BaAs2P (space group C2)
functional: r2SCAN+rVV10
G: 23 GPa
Young's modulus: 60 GPa

TaLaCa2O6 (space group Pc)
functional: r²SCAN
G: 67 GPa
Young's modulus: 174 GPa

NdGa3B4O12 (space group R3)
functional: r2SCAN+rVV10
G: 68.5 GPa
Young's modulus: 182 GPa

6H-perovskite Ru2GdBa3O9
functional: r²SCAN
G: 50 GPa
Young's modulus: 133 GPa

Ti9C2N4 (space group P-3c1)
functional: r²SCAN
G: 121 GPa
Young's modulus: 310 GPa

Ni2SiO4 spinel
functional: r2SCAN+U
G: 109.9 GPa
Young's modulus: 283 GPa
experimental value: shear modulus 106 GPa (spinel, single crystal, 298 K)

BeB2C2 (space group Pmmn)
functional: r²SCAN
G: 163 GPa
Young's modulus: 386 GPa

Zn2Ni3Ca (space group P6/mmm)
functional: r²SCAN
G: 59 GPa
Young's modulus: 151 GPa